Computed values

formula & symmetry & system & functional & remark & result \\
\hline
MgAg3 & P63/mmc & constrained to the MgCd3 lattice & r²SCAN+SOC & - & density of states at the Fermi level 0.251 states/eV per atom \\
PtSeTe & P3m1 & at 1 gigapascals & PBE+D3(BJ) & - & density of states at the Fermi level 0.355 states/eV per atom \\
IrTiSi2 & Pmn21 & - & DFT (PBE) & - & density of states at the Fermi level 0.604 states/eV per atom \\
Mg2LiIr3In2 & P-4m2 & - & optB88-vdW & - & density of states at the Fermi level 0.264 states/eV per atom \\
Ti3NiSi4 & Pm & at 5 gigapascals & DFT (PBE) & - & density of states at the Fermi level 0.488 states/eV per atom \\
Cu3CoNi2P3 & Amm2 & - & vdW-DF-C09 & - & density of states at the Fermi level 0.502 states/eV per atom \\
tetragonal BaNi2As2 & - & - & DFT (PBE) & - & density of states at the Fermi level 0.771 states/eV per atom \\
MoZrC2 & P63mc & at 6 GPa & r2SCAN meta-GGA & doubtful & density of states at the Fermi level 0.555 states/eV per atom \\
rock-salt TiC & - & - & revPBE & - & density of states at the Fermi level 0.149 states/eV per atom \\
BaSnO2S & P4/mmm & at 5 gigapascals & r2SCAN meta-GGA & - & density of states at the Fermi level 0.037 states/eV per atom \\
HfMoP & P-62m & - & DFT (PBEsol) & - & density of states at the Fermi level 0.398 states/eV per atom \\
NiSi2 & Fm-3m & - & r2SCAN meta-GGA & - & density of states at the Fermi level 0.270 states/eV per atom; mean Fermi velocity 6.673 10⁵ m/s; shear modulus (Hill average) 59.72 GPa; Young's modulus (Hill average) 159.8 GPa; elastic constant C11 207.8 GPa; elastic constant C12 141.8 GPa \\
IrSe2 & P-3m1 & (0001)-plane biaxial strain: +2.4%, cell clamped out of plane & DFT-LDA & - & density of states at the Fermi level 0.634 states/eV per atom; mean Fermi velocity 4.022 10⁵ m/s; energy relative to the unstrained cell 15.89 meV/atom; mean in-plane stress, positive in tension 5.497 GPa \\
TaMoW2CN3 & P3m1 & - & DFT (PBE) & - & density of states at the Fermi level 0.311 states/eV per atom \\
SnGeTe2 & Pmn21 & - & rev-vdW-DF2 & - & density of states at the Fermi level 0.028 states/eV per atom \\
TaSiC2 & P-4m2 & - & DFT-LDA & - & density of states at the Fermi level 0.512 states/eV per atom; mean Fermi velocity 4.060 10⁵ m/s \\